Computed values

With r²SCAN+rVV10, we obtain for the reaction C5H9O2* → C5H9O* + O* at a full inhibitor layer of pivalic acid (bound by tBuCOOH → C5H9O2* + ½ H2; 3.8 per nm²) on clean (0001) surface of ruthenium (1.57 nm² of surface per supercell) a d_TS(C–O) of the bond cleaved in the reaction of 1.70 Å and a lower bound on the imaginary frequency of the transition state of 398 cm⁻¹.

With r²SCAN+rVV10, we obtain for the reaction C2H3O2* → C2H3O* + O* at a full inhibitor layer of acetic acid (bound by AcOH → C2H3O2* + ½ H2; 6.7 per nm²) on clean (111) surface of copper (1.48 nm² of surface per supercell) a d_TS(C–O) of the bond cleaved in the reaction of 2.02 Å and a lower bound on the imaginary frequency of the transition state of 293 cm⁻¹.

Calculations on the reaction butanal → butanal* (bound by its C and its O) on a-Al2O3 slab with 7.2 surface OH per nm² (1.11 nm² of surface per supercell) with r²SCAN+rVV10 (remark: one patch of a glass that a learned potential made; the slab has a lower form) yield a C–O separation at the saddle point for the bond that forms of 1.76 Å, an O–Al separation at the saddle point for the bond that forms of 1.82 Å and a lower bound on the imaginary frequency of the transition state of 119 cm⁻¹.